DFT results

Formula & Case & Theory & Remark & ¹¹⁵In quadrupolar coupling constant C_Q [MHz] & Quadrupole asymmetry parameter η \\
\hline
non-crystalline In–Ga–Zn oxide with [In]:[Ga]:[Zn] = 1:1:4 & In atom (neighbours O at 2.09, 2.12, 2.17, 2.19, 2.35 and 2.46 Å; nearest metal Zn at 2.97 Å; 3.96 Å from the defect) at interstitial H (charge +1; as a hydroxyl; nearest metals Zn at 2.4 Å, Ga at 2.5 Å, Zn at 2.7 Å, Zn at 2.7 Å and Zn at 2.7 Å) & r2SCAN & such values missed their lab check, which had only other elements; a learned potential made the glass; includes a lasting rearrangement of the glass & 282 & 0.47 \\